Relaxed structures from a DFT study of an O vacancy near the interface of GeO2 on Ge(110)

They can include metastable forms and reference structures, such as a clean host or a free molecule. Learned potentials proposed many of the starting structures, and made any amorphous part.

A periodic cell (Ge127H4O70, charge +1, net moment 1 μB), relaxed in r2SCAN:
201
Lattice="11.3532 0 0 0 12.0419 0 -0.2367 0.3268 27.2834" pbc="T T T"
Ge 2.79 2.151 0.656
Ge 2.65 6.212 0.676
Ge 8.504 6.168 0.663
Ge 1.35 0.179 0.824
Ge 7.258 4.037 0.833
Ge 1.345 4.129 0.844
Ge 2.667 10.116 0.767
Ge 8.411 10.156 0.759
Ge 7.1 0.169 0.876
Ge 8.661 2.007 0.926
Ge 7.074 8.145 0.995
Ge 1.202 8.169 0.973
Ge 4.265 2.152 2.675
Ge 4.241 6.136 2.67
Ge 5.601 0.092 2.799
Ge 5.732 4.13 2.787
Ge 9.884 6.135 2.774
Ge 4.175 10.127 2.781
Ge 9.829 10.166 2.799
Ge 0.005 0.071 2.883
Ge 10.007 2.12 2.931
Ge 0.008 4.153 2.903
Ge 5.647 8.134 2.958
Ge 11.25 8.159 2.994
Ge 2.836 2.111 4.731
Ge 7.026 0.105 4.814
Ge 8.479 2.1 4.849
Ge 2.854 6.116 4.762
Ge 8.481 6.112 4.821
Ge 2.826 10.11 4.838
Ge 8.463 10.146 4.839
Ge 1.425 0.087 4.865
Ge 1.424 4.133 4.877
Ge 7.052 4.121 4.852
Ge 1.397 8.117 4.907
Ge 7.055 8.129 4.949
Ge 5.64 0.089 6.838
Ge 4.21 2.102 6.794
Ge 4.229 6.117 6.828
Ge 9.896 10.124 6.838
Ge -0.022 0.082 6.86
Ge 9.902 2.098 6.856
Ge -0.021 4.101 6.87
Ge 5.646 4.096 6.858
Ge 9.893 6.109 6.854
Ge -0.031 8.102 6.894
Ge 4.231 10.117 6.854
Ge 5.657 8.104 6.961
Ge 2.788 2.078 8.817
Ge 2.809 6.094 8.85
Ge 7.072 12.125 8.831
Ge 8.5 2.08 8.868
Ge 1.374 4.105 8.891
Ge 7.065 4.09 8.867
Ge 8.497 6.087 8.898
Ge 1.37 8.095 8.898
Ge 2.797 10.096 8.853
Ge 8.488 10.097 8.863
Ge 1.368 12.116 8.882
Ge 7.063 8.094 8.979
Ge 4.21 2.068 10.818
Ge 4.241 10.086 10.833
Ge 5.64 12.096 10.816
Ge 9.906 2.098 10.884
Ge -0.031 4.093 10.916
Ge 5.63 4.067 10.853
Ge 4.206 6.074 10.887
Ge -0.02 8.082 10.924
Ge 9.895 10.079 10.869
Ge -0.046 12.093 10.904
Ge 9.86 6.093 10.965
Ge 5.645 8.069 11.019
Ge 7.141 12.095 12.744
Ge 2.795 2.019 12.827
Ge 8.461 2.088 12.863
Ge 1.357 4.03 12.943
Ge 6.933 4.06 12.92
Ge 2.792 6.051 12.907
Ge 1.46 8.111 12.893
Ge 8.486 10.039 12.872
Ge 2.922 10.106 12.87
Ge 1.405 12.048 12.882
Ge 8.382 6.064 12.986
Ge 6.988 8.105 13.131
Ge 4.184 1.946 14.843
Ge -0.03 8.041 14.828
Ge -0.072 11.969 14.847
Ge 5.87 12.215 14.785
Ge 9.821 1.9 14.895
Ge 11.192 3.949 14.916
Ge 5.43 4.069 14.925
Ge 9.914 6.043 14.921
Ge 9.88 9.998 14.859
Ge 4.357 10.292 14.899
Ge 4.123 6.18 14.988
Ge 5.505 8.169 15.264
O 6.761 3.89 16.101
H 8.985 9.961 16.099
O 3.063 10.573 16.071
O 6.993 0.234 16.201
O 3.06 1.51 16.159
O 0.87 4.003 16.373
O 2.997 6.216 16.366
O 0.824 8.158 16.386
O 0.743 11.86 16.423
O 9.043 6.345 16.455
Ge 8.411 1.157 16.775
Ge 2.442 12.035 16.796
O 5.966 7.999 16.989
Ge 1.988 7.278 17.318
H 6.198 11.262 17.428
O 5.437 10.713 17.699
O 11.162 1.871 17.775
Ge 6.883 3.678 17.834
O 9.228 12.024 17.835
Ge 0.234 3.541 17.939
O 7.904 2.29 18.024
Ge 9.124 5.809 18.118
O 2.798 8.481 18.277
Ge 5.921 9.165 18.336
O 10.187 4.466 18.384
O 7.55 5.132 18.515
O 1.196 6.222 18.462
O 2.745 12.134 18.497
O 5.342 3.296 18.567
Ge 10.464 0.68 18.867
O 7.587 9.264 18.884
O 1.473 3.582 19.162
O 9.503 7.152 19.184
O 3.764 5.391 19.521
O 0.162 11.459 19.454
Ge 2.016 5.168 19.605
O 4.966 8.8 19.766
Ge 1.853 11.613 19.906
Ge 4.739 4.016 20.038
Ge 8.281 8.118 19.997
Ge 3.232 8.641 19.988
O 9.968 1.672 20.206
O 6.995 7.011 20.369
O 2.483 10.131 20.564
O 3.599 3.103 20.971
O 1.968 0.797 21.14
O 6.102 4.375 21.056
O 1.53 5.632 21.197
O 7.568 0.739 21.291
O 8.793 8.953 21.452
O 4.728 0.565 21.596
Ge 9.022 1.633 21.648
Ge 6.674 5.906 21.642
Ge 3.348 1.603 21.824
Ge 2.132 7.174 21.797
O 8.659 3.274 22.055
O 0.636 8.06 22.1
O 6.31 10.42 22.165
Ge 6.269 12.174 22.283
O 5.332 6.662 22.496
O 8.027 5.756 22.742
Ge 7.743 9.568 22.733
O 9.995 1.081 22.986
O 0.04 10.646 22.995
O 2.747 6.643 23.378
O 2.898 1.903 23.487
Ge 8.624 4.272 23.472
Ge 0.282 9.009 23.507
O 8.566 10.8 23.625
Ge 10.112 11.574 23.741
O 7.242 8.327 23.836
O 6.426 0.796 23.9
Ge 5.753 7.431 24
O 10.209 4.546 24.146
O 4.589 3.927 24.304
O 10.172 8.446 24.344
O 4.466 8.503 24.539
Ge 3.082 3.128 24.72
O 7.465 3.766 24.689
O 1.794 4.327 24.747
O 1.582 8.821 24.696
Ge 2.07 7.123 24.907
H 4.021 12.317 24.96
O 0.256 2.21 25.167
Ge 0.112 3.972 25.213
Ge 5.956 4.497 25.22
O 6.101 6.234 25.209
Ge 5.491 12.244 25.273
O 0.472 6.428 25.366
O 10.478 11.703 25.435
O 6.03 10.587 25.605
Ge 10.471 7.499 25.791
Ge 4.788 9.421 26.002
Ge 10.881 1.115 26.339
O 3.26 2.359 26.292
O 9.094 6.591 26.347
O 3.095 6.791 26.291
O 3.409 10.339 26.557
O 5.962 1.061 26.72
O 9.367 1.93 26.75
H 9.063 10.451 26.809
O 5.727 4.129 26.905
O -0.211 4.325 26.915
O 10.942 8.558 27.106
O 5.41 8.333 27.198

A periodic cell (Ge127H4O70, charge +2), relaxed in r2SCAN:
201
Lattice="11.3532 0 0 0 12.0419 0 -0.2367 0.3268 27.2834" pbc="T T T"
Ge 2.769 2.111 0.669
Ge 8.502 6.106 0.735
Ge 1.337 4.088 0.85
Ge 2.628 6.189 0.84
Ge 8.427 10.118 0.795
Ge 1.349 0.117 0.852
Ge 7.082 0.108 0.883
Ge 8.657 1.935 0.918
Ge 7.258 3.969 0.85
Ge 2.681 10.07 0.864
Ge 7.109 8.1 1.031
Ge 1.207 8.148 1.128
Ge 4.253 2.116 2.696
Ge 4.261 6.099 2.75
Ge 5.606 0.077 2.819
Ge 5.728 4.088 2.806
Ge 9.874 6.083 2.828
Ge 4.204 10.104 2.831
Ge 9.819 10.149 2.846
Ge -0.001 0.046 2.914
Ge 9.992 2.078 2.931
Ge -0.008 4.113 2.907
Ge 5.657 8.11 2.975
Ge 11.196 8.132 3.083
Ge 7.025 0.091 4.835
Ge 2.827 2.092 4.762
Ge 2.843 6.094 4.809
Ge 1.429 0.061 4.888
Ge 8.472 2.085 4.858
Ge 1.422 4.1 4.878
Ge 7.045 4.086 4.874
Ge 8.461 6.085 4.859
Ge 2.817 10.092 4.858
Ge 8.446 10.14 4.871
Ge 1.397 8.09 4.952
Ge 7.064 8.105 4.965
Ge 5.626 0.088 6.84
Ge 4.205 2.086 6.827
Ge 9.906 2.085 6.851
Ge -0.026 4.093 6.866
Ge 5.634 4.085 6.876
Ge 4.235 6.101 6.856
Ge 9.895 6.085 6.871
Ge -0.045 8.093 6.923
Ge 4.235 10.1 6.852
Ge 9.899 10.111 6.857
Ge -0.032 12.12 6.872
Ge 5.652 8.099 6.96
Ge 2.774 2.081 8.849
Ge 2.78 10.099 8.825
Ge 7.076 12.122 8.813
Ge 8.494 2.086 8.853
Ge 1.381 4.104 8.876
Ge 7.064 4.081 8.876
Ge 2.805 6.1 8.865
Ge 8.491 6.084 8.906
Ge 1.369 8.085 8.914
Ge 8.483 10.104 8.871
Ge 1.368 12.11 8.886
Ge 7.078 8.085 8.961
Ge 9.927 2.115 10.847
Ge 4.249 10.084 10.769
Ge 5.628 12.111 10.776
Ge 4.201 2.067 10.859
Ge -0.027 4.118 10.886
Ge 5.612 4.072 10.857
Ge 4.213 6.082 10.893
Ge -0.031 8.093 10.933
Ge 9.902 10.085 10.875
Ge -0.05 12.109 10.903
Ge 9.861 6.094 10.966
Ge 5.643 8.083 10.973
Ge 7.171 12.123 12.659
Ge 8.471 2.122 12.802
Ge 2.914 10.112 12.779
Ge 2.78 2.047 12.891
Ge 1.366 4.063 12.905
Ge 6.926 4.067 12.912
Ge 2.798 6.083 12.918
Ge 1.455 8.121 12.904
Ge 8.49 10.067 12.873
Ge 1.416 12.054 12.88
Ge 8.356 6.074 12.971
Ge 6.991 8.118 13.07
Ge 5.868 0.253 14.648
Ge 4.428 10.317 14.708
Ge 9.872 1.951 14.8
Ge 11.187 4.02 14.836
Ge -0.073 8.053 14.818
Ge -0.058 11.991 14.846
Ge 4.194 2.004 14.917
Ge 5.45 4.127 14.941
Ge 9.869 6.071 14.904
Ge 9.873 10.03 14.881
Ge 4.12 6.206 15.011
Ge 5.549 8.207 15.176
O 3.076 10.651 15.831
O 7.041 0.326 16.05
O 6.781 4.093 16.137
H 8.984 9.998 16.125
O 0.898 4.055 16.282
O 3.257 1.517 16.415
O 3.003 6.18 16.432
O 0.79 11.964 16.45
O 9.081 6.326 16.503
O 0.631 7.971 16.473
Ge 8.425 1.276 16.644
Ge 2.504 12.017 16.695
O 6.255 8.177 16.846
H 6.287 11.495 17.089
Ge 2.028 7.354 17.263
O 5.622 10.911 17.54
O 3.007 8.739 17.667
O 9.255 12.144 17.714
Ge 6.922 3.773 17.841
O -0.034 1.961 17.89
O 7.901 2.344 17.948
Ge 0.374 3.638 17.883
Ge 6.2 9.38 18.128
Ge 9.233 5.844 18.166
O 10.491 4.686 18.505
O 2.787 11.504 18.462
O 5.367 3.432 18.578
O 7.71 5.104 18.638
Ge 10.385 0.815 18.826
O 1.506 6.687 18.805
O 1.781 3.787 18.91
O 7.743 9.365 18.927
Ge 3.389 9.748 18.996
O 9.519 7.174 19.281
O 4.978 9.252 19.429
O 0.037 11.536 19.43
Ge 2.175 5.309 19.616
O 3.888 5.509 19.829
Ge 8.28 8.137 20.05
Ge 1.659 11.586 19.983
Ge 4.827 4.044 20.116
O 9.84 1.746 20.171
O 6.9 7.127 20.407
O 2.321 9.994 20.382
O 1.963 0.872 21.019
O 3.688 3.06 20.976
O 6.211 4.372 21.106
O 1.401 5.244 21.228
O 7.488 0.745 21.316
O 4.658 0.417 21.528
O 8.77 8.91 21.546
Ge 8.958 1.619 21.652
Ge 6.691 5.949 21.66
Ge 3.388 1.567 21.803
O 8.671 3.258 22.091
O 6.271 10.361 22.152
O 0.36 7.721 22.271
Ge 6.205 12.109 22.287
Ge 1.441 6.417 22.431
O 5.316 6.588 22.553
O 8.089 5.795 22.712
Ge 7.682 9.532 22.792
O 10.029 0.98 22.87
O -0.085 10.487 22.86
O 2.916 1.824 23.454
Ge 8.62 4.296 23.473
O 2.692 6.5 23.573
Ge 0.177 8.94 23.582
O 8.488 10.808 23.645
Ge 10.075 11.505 23.692
O 6.26 0.773 23.883
O 7.159 8.313 23.907
O 10.24 4.541 24.114
Ge 5.707 7.359 24.06
O 4.555 3.899 24.302
O 10.115 8.469 24.5
O 1.65 8.924 24.55
O 1.702 4.201 24.558
O 4.348 8.35 24.627
Ge 3.054 3.072 24.69
O 7.458 3.751 24.66
H 3.902 12.26 25.038
O 0.208 2.085 25.143
Ge 2.182 7.322 25.089
Ge 0.08 3.827 25.19
Ge 5.936 4.426 25.237
O 6.097 6.161 25.246
O 0.558 6.563 25.324
Ge 5.382 12.184 25.288
O 10.54 11.597 25.357
O 5.936 10.514 25.498
Ge 10.502 7.483 25.918
Ge 4.763 9.348 26.051
Ge 10.873 0.984 26.348
O 3.196 2.34 26.268
O 9.16 6.525 26.438
O 3.121 6.883 26.471
O 3.357 10.205 26.605
O 5.912 0.967 26.726
O 9.372 1.833 26.737
O -0.169 4.335 26.847
H 9.077 10.403 26.841
O 5.726 4.033 26.911
O 5.505 8.264 27.163
O 11.036 8.586 27.152

A periodic cell (Ge127H4O70, charge +1, net moment 1 μB), relaxed in r2SCAN:
201
Lattice="11.3532 0 0 0 12.0419 0 -0.2367 0.3268 27.2834" pbc="T T T"
Ge 2.751 2.087 0.689
Ge 8.473 6.12 0.723
Ge 2.604 6.174 0.756
Ge 2.655 10.058 0.826
Ge 8.392 10.114 0.789
Ge 1.322 0.101 0.855
Ge 7.059 0.107 0.897
Ge 8.634 1.931 0.921
Ge 7.241 3.976 0.863
Ge 1.32 4.069 0.875
Ge 7.06 8.101 1.024
Ge 1.175 8.138 1.061
Ge 4.238 2.109 2.707
Ge 4.224 6.097 2.708
Ge 5.577 0.064 2.824
Ge 5.705 4.091 2.811
Ge 9.862 6.09 2.815
Ge 4.169 10.092 2.813
Ge 9.805 10.134 2.832
Ge -0.023 0.037 2.914
Ge 9.982 2.079 2.926
Ge -0.019 4.115 2.924
Ge 5.626 8.104 2.976
Ge 11.206 8.128 3.055
Ge 7.012 0.085 4.827
Ge 2.812 2.094 4.768
Ge 8.456 2.084 4.849
Ge 2.833 6.096 4.79
Ge 1.412 0.061 4.886
Ge 1.41 4.105 4.888
Ge 7.032 4.09 4.873
Ge 8.452 6.089 4.85
Ge 1.384 8.089 4.94
Ge 2.801 10.091 4.851
Ge 8.435 10.134 4.861
Ge 7.046 8.103 4.959
Ge 5.618 0.09 6.834
Ge 4.197 2.09 6.828
Ge 9.893 2.09 6.843
Ge 4.224 6.107 6.84
Ge 4.224 10.104 6.845
Ge 9.888 10.115 6.849
Ge -0.042 0.083 6.871
Ge -0.038 4.098 6.867
Ge 5.626 4.092 6.877
Ge 9.883 6.091 6.868
Ge -0.056 8.097 6.913
Ge 5.644 8.104 6.959
Ge 8.486 2.094 8.846
Ge 2.797 6.111 8.849
Ge 2.775 10.105 8.822
Ge 7.068 12.13 8.806
Ge 2.771 2.092 8.854
Ge 1.373 4.113 8.87
Ge 7.057 4.091 8.878
Ge 8.487 6.094 8.91
Ge 1.359 8.094 8.904
Ge 8.479 10.114 8.869
Ge 1.361 12.119 8.886
Ge 7.072 8.094 8.96
Ge 9.918 2.128 10.838
Ge 4.245 10.092 10.767
Ge 5.619 12.122 10.766
Ge 4.2 2.083 10.867
Ge -0.03 4.128 10.876
Ge 5.611 4.092 10.861
Ge 4.208 6.098 10.874
Ge -0.033 8.108 10.928
Ge 9.897 10.101 10.874
Ge -0.051 12.125 10.906
Ge 9.861 6.108 10.97
Ge 5.648 8.093 10.977
Ge 7.154 12.135 12.649
Ge 8.444 2.139 12.781
Ge 2.918 10.131 12.781
Ge 2.799 2.064 12.913
Ge 1.368 4.075 12.885
Ge 6.923 4.1 12.921
Ge 2.79 6.099 12.89
Ge 1.455 8.143 12.895
Ge 8.484 10.088 12.873
Ge 1.42 12.076 12.883
Ge 8.387 6.09 13.001
Ge 6.995 8.129 13.081
Ge 5.894 0.262 14.665
Ge 4.421 10.346 14.725
Ge 9.848 1.988 14.766
Ge 11.208 4.012 14.821
Ge -0.056 8.104 14.824
Ge -0.064 12.034 14.842
Ge 9.92 6.093 14.944
Ge 9.872 10.065 14.877
Ge 4.225 2.029 14.953
Ge 5.455 4.169 14.961
Ge 4.092 6.231 14.985
Ge 5.53 8.219 15.177
O 3.038 10.736 15.789
O 7.148 0.257 16.001
H 8.993 10.016 16.127
O 0.996 3.821 16.178
O 6.789 4.201 16.153
O 2.909 6.242 16.345
O 0.785 12.075 16.44
O 3.307 1.554 16.456
O 9.12 6.363 16.53
O 0.678 8.142 16.464
Ge 8.44 1.316 16.639
Ge 2.498 12.078 16.716
O 6.236 8.132 16.838
H 6.383 11.434 17.058
Ge 2.058 7.463 17.247
O 5.699 10.873 17.506
O 3.131 8.801 17.604
O 9.405 0.226 17.672
Ge 6.902 3.801 17.848
O 7.752 2.288 17.926
Ge 0.593 3.631 17.86
Ge 6.233 9.334 18.125
O 0.341 1.95 18.211
Ge 9.316 5.794 18.166
O 10.586 4.614 18.328
O 2.791 11.529 18.461
O 5.324 3.55 18.551
O 2.043 4.049 18.7
O 7.817 5.034 18.664
O 1.563 6.872 18.81
Ge 10.489 0.873 18.873
O 7.796 9.266 18.879
Ge 3.432 9.767 18.994
O 9.589 7.096 19.315
O 5.023 9.278 19.439
O 0.038 11.531 19.502
Ge 2.209 5.492 19.662
O 3.937 5.628 19.909
Ge 8.331 8.072 20.047
Ge 1.68 11.592 20.005
O 9.768 1.79 20.142
Ge 4.791 4.111 20.119
O 6.946 7.077 20.415
O 2.367 10.005 20.374
O 3.685 3.059 20.941
O 1.984 0.87 21.048
O 6.216 4.342 21.089
O 1.312 5.221 21.109
O 7.503 0.696 21.317
O 8.791 8.905 21.516
O 4.666 0.433 21.585
Ge 8.966 1.579 21.662
Ge 6.704 5.906 21.675
Ge 3.397 1.6 21.823
O 0.439 7.765 22.146
O 8.636 3.187 22.171
O 6.278 10.341 22.165
Ge 6.221 12.089 22.305
Ge 0.958 6.099 22.575
O 5.332 6.544 22.563
O 8.094 5.738 22.737
O 10.088 0.912 22.815
Ge 7.706 9.508 22.773
O -0.005 10.471 22.886
O 2.884 1.868 23.463
Ge 8.58 4.245 23.534
O 2.491 6.397 23.486
Ge 0.231 8.858 23.491
O 8.523 10.779 23.617
Ge 10.123 11.452 23.678
O 6.318 0.742 23.906
O 7.19 8.278 23.878
Ge 5.715 7.357 24.045
O 10.169 4.482 24.229
O 4.518 3.9 24.353
O 10.142 8.409 24.432
O 4.372 8.364 24.58
O 1.579 8.796 24.64
O 7.397 3.73 24.713
Ge 3.035 3.054 24.756
O 1.686 4.178 24.778
Ge 2.093 7.138 25.017
H 3.933 12.252 24.993
O 0.164 2.051 25.156
Ge 0.03 3.792 25.286
Ge 5.892 4.449 25.275
O 6.092 6.178 25.263
Ge 5.404 12.164 25.292
O 10.508 11.563 25.366
O 0.491 6.46 25.537
O 5.942 10.495 25.537
Ge 10.463 7.505 25.904
Ge 4.729 9.331 26.023
O 3.209 2.264 26.309
Ge 10.836 0.945 26.353
O 9.098 6.562 26.426
O 3.109 6.803 26.4
O 3.356 10.246 26.584
O 5.901 0.964 26.733
O 9.319 1.769 26.743
H 9.032 10.413 26.828
O 5.681 4.063 26.952
O 11.093 4.203 26.966
O 5.421 8.272 27.198
O 10.921 8.605 27.184

A periodic cell (Ge127H4O70), relaxed in r2SCAN:
201
Lattice="11.3532 0 0 0 12.0419 0 -0.2367 0.3268 27.2834" pbc="T T T"
Ge 2.793 2.149 0.668
Ge 2.656 6.208 0.683
Ge 8.509 6.164 0.676
Ge 1.358 0.172 0.838
Ge 7.267 4.032 0.844
Ge 2.677 10.112 0.783
Ge 8.416 10.152 0.77
Ge 7.108 0.162 0.888
Ge 8.665 2.003 0.934
Ge 1.351 4.124 0.853
Ge 7.083 8.137 1.005
Ge 1.214 8.164 0.982
Ge 4.27 2.146 2.686
Ge 4.248 6.128 2.676
Ge 5.606 0.094 2.808
Ge 5.734 4.129 2.793
Ge 9.892 6.127 2.782
Ge 4.185 10.123 2.793
Ge 9.837 10.159 2.808
Ge 0.008 0.07 2.895
Ge 10.012 2.113 2.937
Ge 0.01 4.152 2.909
Ge 5.649 8.132 2.961
Ge 11.253 8.157 2.997
Ge 2.835 2.113 4.742
Ge 7.033 0.099 4.825
Ge 2.855 6.115 4.767
Ge 8.481 6.114 4.827
Ge 2.829 10.112 4.847
Ge 8.463 10.147 4.843
Ge 1.432 0.079 4.874
Ge 8.479 2.103 4.856
Ge 1.43 4.125 4.882
Ge 7.059 4.114 4.858
Ge 1.407 8.11 4.908
Ge 7.063 8.121 4.952
Ge 5.64 0.094 6.843
Ge 4.215 2.096 6.801
Ge 4.237 6.11 6.83
Ge 9.902 10.117 6.839
Ge -0.024 0.086 6.863
Ge 9.908 2.093 6.859
Ge -0.022 4.104 6.873
Ge 5.647 4.099 6.861
Ge 9.901 6.102 6.855
Ge -0.03 8.105 6.89
Ge 4.239 10.11 6.86
Ge 5.659 8.107 6.96
Ge 2.785 2.083 8.82
Ge 2.809 6.098 8.848
Ge 7.079 12.119 8.834
Ge 8.499 2.085 8.869
Ge 1.378 4.102 8.892
Ge 7.073 4.086 8.866
Ge 8.5 6.091 8.897
Ge 1.377 8.089 8.892
Ge 2.795 10.102 8.852
Ge 8.488 10.1 8.86
Ge 1.372 12.112 8.882
Ge 7.072 8.086 8.975
Ge 4.215 2.065 10.816
Ge 5.63 4.072 10.849
Ge 4.247 10.081 10.828
Ge 5.638 12.101 10.814
Ge 9.909 2.097 10.883
Ge -0.033 4.1 10.915
Ge 4.213 6.07 10.881
Ge -0.021 8.087 10.913
Ge 9.9 10.075 10.864
Ge -0.05 12.099 10.899
Ge 9.866 6.09 10.961
Ge 5.645 8.074 11.008
Ge 7.145 12.093 12.739
Ge 2.795 2.025 12.822
Ge 8.457 2.093 12.858
Ge 1.362 4.029 12.94
Ge 6.938 4.062 12.915
Ge 2.794 6.056 12.903
Ge 1.46 8.106 12.883
Ge 8.487 10.045 12.862
Ge 2.913 10.11 12.858
Ge 1.409 12.049 12.874
Ge 8.382 6.071 12.983
Ge 6.99 8.108 13.121
Ge 4.19 1.949 14.834
Ge -0.032 8.043 14.816
Ge 9.883 9.998 14.849
Ge -0.07 11.971 14.835
Ge 5.867 12.216 14.774
Ge 9.824 1.897 14.885
Ge 11.192 3.952 14.909
Ge 5.431 4.075 14.915
Ge 9.916 6.042 14.914
Ge 4.351 10.296 14.879
Ge 4.132 6.184 14.981
Ge 5.505 8.183 15.248
O 6.76 3.89 16.1
H 8.987 9.972 16.089
O 3.081 10.579 16.081
O 6.992 0.223 16.198
O 3.066 1.522 16.159
O 0.871 4.002 16.37
O 3.015 6.22 16.372
O 0.827 8.155 16.377
O 0.747 11.865 16.415
O 9.05 6.341 16.458
Ge 8.411 1.151 16.762
Ge 2.446 12.044 16.786
O 5.975 8.026 16.978
Ge 1.993 7.28 17.307
H 6.2 11.275 17.422
O 5.447 10.745 17.75
O 11.17 1.869 17.781
Ge 6.886 3.673 17.828
O 9.228 12.022 17.833
Ge 0.24 3.541 17.934
O 7.904 2.283 18.017
Ge 9.13 5.802 18.117
O 2.788 8.488 18.276
Ge 5.927 9.177 18.333
O 10.198 4.465 18.399
O 7.557 5.122 18.518
O 1.204 6.226 18.457
O 2.739 12.147 18.492
O 5.348 3.292 18.572
Ge 10.463 0.678 18.863
O 7.592 9.26 18.891
O 1.483 3.584 19.157
O 9.504 7.143 19.19
O 3.772 5.391 19.527
O 0.161 11.458 19.458
Ge 2.022 5.172 19.599
O 4.969 8.79 19.759
Ge 1.855 11.616 19.899
Ge 4.744 4.013 20.04
Ge 8.281 8.11 19.999
Ge 3.234 8.643 19.982
O 9.966 1.665 20.207
O 6.996 7.003 20.374
O 2.493 10.137 20.559
O 3.606 3.097 20.973
O 1.971 0.796 21.14
O 6.104 4.369 21.065
O 1.533 5.635 21.191
O 7.568 0.732 21.296
O 8.795 8.943 21.456
O 4.729 0.556 21.6
Ge 6.678 5.9 21.649
Ge 9.023 1.625 21.65
Ge 3.351 1.598 21.827
Ge 2.134 7.175 21.796
O 8.66 3.265 22.058
O 0.637 8.06 22.098
O 6.313 10.412 22.168
Ge 6.269 12.165 22.29
O 5.337 6.658 22.502
O 8.035 5.748 22.744
Ge 7.747 9.561 22.737
O 9.999 1.074 22.987
O 0.041 10.64 22.998
O 2.747 6.64 23.376
O 2.903 1.898 23.49
Ge 8.627 4.263 23.477
Ge 0.285 9.003 23.511
O 8.569 10.798 23.623
Ge 10.117 11.569 23.749
O 7.247 8.32 23.838
O 6.425 0.791 23.904
Ge 5.757 7.425 24.008
O 10.213 4.53 24.147
O 4.591 3.922 24.31
O 10.177 8.443 24.348
O 4.471 8.497 24.544
Ge 3.084 3.12 24.728
O 7.464 3.754 24.688
O 1.794 4.317 24.741
O 1.593 8.818 24.69
Ge 2.074 7.118 24.909
H 4.025 12.315 24.968
O 0.261 2.198 25.176
Ge 0.116 3.96 25.221
Ge 5.958 4.488 25.229
O 6.112 6.224 25.209
Ge 5.494 12.239 25.283
O 0.474 6.427 25.357
O 10.482 11.698 25.44
O 6.033 10.579 25.597
Ge 10.477 7.497 25.799
Ge 4.795 9.415 26.01
O 3.263 2.352 26.297
O 3.099 6.778 26.289
Ge 10.887 1.106 26.355
O 9.102 6.589 26.355
O 3.417 10.331 26.565
O 5.97 1.053 26.725
O 9.372 1.923 26.755
H 9.063 10.435 26.816
O 5.732 4.125 26.913
O -0.205 4.326 26.917
O 10.961 8.563 27.1
O 5.429 8.32 27.19
